crystal, symmetry, case, functional, remark, result, observed
Na3LiWO5, "P-1, triclinic", "(100) facet, 10.4 Å film", N12-SX, -, computed bandgap energy 3.34 eV, -
CaMg6Cu6, "C2/m, monoclinic", "V_Cu[0] defect (site 1 of 2), 26-atom cell", DFT-PBEsol, -, density of states within about 0.4 eV of the Fermi energy 0.413 states/eV per atom, -
Ta2NbVN4, "P-6m2, hexagonal", "(11-20) facet, 4.3 Å film", DFT (LDA), -, work function φ 3.81 eV, -
TiPtSi2, "Pmn2_1, orthorhombic", "Ga_Si defect (next to 4 Pt, 3 Si and 3 Ti), 1 in 16", DFT-r2SCAN, -, density of states within about 0.4 eV of the Fermi energy 0.421 states/eV per atom, -
HgInCl, "I4/mmm, tetragonal", "Zn_In defect, 1 in 10", r2SCAN+rVV10, -, density of states within about 0.4 eV of the Fermi energy 0.109 states/eV per atom, -
Mn3Ge, Fm-3m, -, DFT-PBEsol, doubtful, magnetic moment 0.26 μB per atom, "Mn3Ge (D0_22, I4/mmm): saturation moment per atom = 0.23 μB (298 K, composition Mn3.4Ge)"
MoReS4, "Pm, monoclinic", -, rVV10, -, computed largest gap near EF 0.344 eV; computed gap between the highest occupied and lowest unoccupied levels 0.148 eV, -
Cs2NiBrCl5, "I4mm, tetragonal", "I_Cl defect (site 1 of 2), 5% I", EV93, -, median photon energy hν for optical transitions 3.280 eV, -
LaScNi2Sn2, "P-3m1, trigonal", "As_Sn defect, 12.5% As", optB88-vdW, -, density of states within about 0.4 eV of the Fermi energy 0.609 states/eV per atom, -
Y3Pd2Sn3, "P-62m, hexagonal", "(10-10) facet, 13.1 Å film", DFT-HSE06, doubtful, density of states within about 0.2 eV of the Fermi energy 0.520 states/eV per atom, -
AgAuAl2O4, "P-6m2, hexagonal", "Cd_Al defect, 1 in 8", MACE-MPA-0 (machine-learned potential), -, substitution energy 6.50 eV, -
Li3LaAs2, P-3m1, "(10-10) surface, 7.5 Å film", DFT-PBEsol, -, electron affinity χ 3.18 eV, -
ordered ZrBr2.5Cl0.5, "Amm2, orthorhombic", "Zr_i[0] defect, 32-atom cell", HSE06+D3(BJ), -, computed gap between the highest occupied and lowest unoccupied levels 0.078 eV, -
MgSn2, "C2/m, monoclinic", "(100) facet, 9.5 Å film", BLYP, -, density of states within about 0.2 eV of the Fermi energy 0.476 states/eV per atom, -
MgHgZnTe3, "Imm2, orthorhombic", -, DFT-r2SCAN, -, V/N 32.5 Å³/atom, -
Mg6Y2Zr, "P6/mmm, hexagonal", "H_i[0] defect, 27-atom cell", MS-B86bl, -, density of states within about 0.4 eV of the Fermi energy 0.759 states/eV per atom, -
ordered Ba0.5Sr0.5Ca2P2, "C2/m, monoclinic", -, DFT (LDA), -, computed bandgap energy 1.49 eV, -
Mg2GeO4, Fd-3m, -, DFT-r2SCAN, -, formation energy from the elements -2.62 eV atom⁻¹, -
Pd3In7, "Im-3m, cubic", "Hf_In defect (7-fold site), 1 in 28", DFT-PBEsol, -, density of states within about 0.4 eV of the Fermi energy 0.262 states/eV per atom, -
AgCd2TlS4, I-42m, "O substituting for S, 1 in 16", DFT-PBEsol, -, substitution energy -0.28 eV, -
hexagonal palladium monotelluride, -, "W_Pd defect, 1 in 16", AM05, doubtful: it includes the strain energy of another functional's geometry, substitution energy 2.33 eV, -
Sr5SnSe6, "C2/m, monoclinic", "(010) facet, 13.1 Å film", DFT (LDA), -, electron affinity χ 1.43 eV, -
AgTl2CrCl6, "C2/m, monoclinic", "Cr_i[0] defect, 30-atom cell, from the pure elements", DFT-PBEsol, -, E_form 1.67 eV, -
InGaAl4N2P4, Cm, -, DFT-r2SCAN, -, me* 0.20 m_e, -
MnCoB2, "Pmc2_1, orthorhombic", "V_Mn[0] defect, 32-atom cell", DFT-r2SCAN, -, density of states within about 0.4 eV of the Fermi energy 0.490 states/eV per atom; spin polarisation in the vicinity of the Fermi level -34.33 %; net spin magnetization integrated over the cell 15.59 μB; maximum spin magnetic moment on a single atom 2.393 μB, -
RuPtNi2Al4, P4mm, "(110) surface, 10.6 Å film", r2SCAN+rVV10, -, density of states within about 0.2 eV of the Fermi energy 0.395 states/eV per atom, -
HfTiZr2S8, C2, -, LC-ωPBE, -, median photon energy hν for optical transitions 10.68 eV, -
Au13Cu2, "P-1, triclinic", -, DFT-HSE06, doubtful, density of states within about 0.4 eV of the Fermi energy 0.210 states/eV per atom, -
1T-TiSe2, P-3m1, "Te substituting for Ti, 1 in 9", vdW-DF3-opt1, -, substitution energy 4.18 eV, -
MgNiO3, "R-3, rhombohedral", "(0001) facet, 9.0 Å film", HISS, -, "computed direct gap Eg,dir 3.977 eV", -
KCuSe, "P6_3/mmc, hexagonal", -, r2SCAN+rVV10, -, "computed direct gap Eg,dir 0.641 eV", -
reidite (zirconium silicate), -, "Au_Zr defect, 12.5% Au", DFT-PBEsol, -, net spin magnetization integrated over the cell 1 μB; maximum spin magnetic moment on a single atom 0.370 μB, -